According to optB88-vdW//r²SCAN+rVV10, the reaction RuCp2 → C10H9Ru* + H* (by C-H scission; RuCp2 = bis(cyclopentadienyl)ruthenium) at a full inhibitor layer of trimethoxy(propyl)silane (bound by Si(nPr)(OMe)3 → SiC6H15O3* + ½ H2; 1.9 per nm²), less one molecule per cell, on bare Ru(0001) (1.57 nm² cell) (remark: not checked against measurements; the top may be a constrained point on the way into the layer) has a transition-state energy relative to the separated reactants of -0.39 eV and a transition-state energy difference between the inhibited and uninhibited surfaces (inhibited − uninhibited, each at its best site) of 1.17 eV.